Crystal & Space group & Theory & Energy of mixing from Ba3SnTe4 and Sr3SnTe4 in the Pmm2 structure [meV/atom] \\
\hline
Ba2SrSnTe4 & Amm2 & PBEsol & 10.68 \\